r²SCAN+rVV10//rev-vdW-DF2 predicts that TaCl3 adsorbed on N-terminated ε-TaN(10-11) (remark: the same calculation in rev-vdW-DF2 missed its lab check) has an adsorption energy (negative if bound) of -5.88 eV and a formation energy (against Ta(s), HCl(g) and H2(g)) of -6.01 eV.

transition-state theory on rev-vdW-DF2//r²SCAN+rVV10 predicts that the reaction Si-H* + GeCl4 → Si-GeCl3* + HCl on Si(100)-(2×1), with one H on each dimer atom (1.18 nm² cell, gas at 10 Pa) (remark: this method missed its lab check on sticking probabilities; other bonds change too; with estimated vibrations) has a log10 of the net rate per site in s⁻¹, ignoring competing reactions (150 °C) of -12.5, a log10 of the net rate per site in s⁻¹, ignoring competing reactions (250 °C) of -9.8, a log10 of the net rate per site in s⁻¹, ignoring competing reactions (350 °C) of -8.0 and a log10 of the net rate per site in s⁻¹, ignoring competing reactions (450 °C) of -6.7.

rev-vdW-DF2 gives the reaction Ru(CH2CHCH2)* → Ru(CH2CHCH)* + H* on Ru(0001) (remark: this method missed its lab check) an activation barrier from the adsorbed reactant of 0.38 eV.

rev-vdW-DF2 on r²SCAN+rVV10 geometries predicts that one Ti atom on a free-standing pristine MoTe2 monolayer with the trigonal prismatic 1H structure (remark: not checked against measurements; a trap on the path costs more to leave; assumes that the spin changes freely) has a barrier to pass through the sheet from where it lands of 0.37 eV.